Calculated properties

| Compound | Method | Remark | Result |
|---|---|---|---|
| interface between amorphous Be0.5Hf0.5O0.91N0.39 and Si | dielectric-dependent PBE0 | a learned potential made the glass; this method failed its lab check | calculated insulator gap 4.784 eV |
| 1T'-MoTe2(001)/Mg2Sn(111) junction | r²SCAN+rVV10 | - | shortest distance across 2.91 Å; interface dipole 1.28 eV |
| film of hexagonal Si3N4(10-10) on Bi2Al4O9(010) | r²SCAN+rVV10 with HSE06 band edges | - | valence offset (film less substrate) 1.59 eV; conduction offset (film less substrate) 3.52 eV |
| amorphous Zn0.7Ti0.3O1.3 on 4H-SiC | r²SCAN with hybrid band edges | a learned potential made the glass | hole barrier 1.847 eV |
| Ni3Si(111)/GaPO4(0001) junction | r²SCAN+rVV10 | - | shortest distance across 1.94 Å; interface dipole -1.35 eV |
| BiTeCl/MoTe2 bilayer | r²SCAN+rVV10 | unreliable, as it has next to no gap | binding energy 12.07 meV/Å²; spacing 3.528 Å; interface dipole 0.066 eV |
| HoRh(100)/Ca3Ti2O7(100) junction | r²SCAN+rVV10 | this method failed a lab check: work of separation | work of separation 1.49 J/m² |
| Fm-3m Au(111) on P63/mmc C(0001) | r²SCAN+rVV10 | - | work of separation 0.51 J/m²; shortest distance across 3.44 Å; contact potential 1.05 eV |
| Bi2O3(010)/SnO2(101) junction | r²SCAN+rVV10 | - | work of separation 1.08 J/m²; shortest distance across 1.97 Å; interface dipole -1.28 eV |
| largely disordered Sc on amorphous ZrO2 with 7 O/nm² between them | r²SCAN with HSE06 band edges | a learned potential made the glass; doubtful | hole barrier 4.396 eV |
| VGe2/Si(111) interface | DFT (r2SCAN) | - | interface energy 0.92 J/m² |
| Ir(111)/tetragonal HfO2(101) junction | r²SCAN+rVV10 | - | shortest distance across 2.09 Å; interface dipole 0.52 eV |